First-principles data

Formula & Space group & Case & Functional & Lower vibrational energy ħω of H perpendicular to the migration path (host atoms fixed) [meV] & Vibrational quantum of H for the higher of two modes orthogonal to the reaction coordinate (rigid host) [meV] \\
\hline
Si$_2$W & I4/mmm, #139 & H diffusing interstitially, at the top of the highest barrier on the 3D diffusion pathway, 2 Si neighboring H & DFT-r2SCAN & 73 & 283 \\
CoSi & P2$_1$3, #198 & H diffusing interstitially, at the top of the highest barrier on the 3D diffusion pathway, 1 Co and 2 Si neighboring H & DFT-r2SCAN & 165 & 261 \\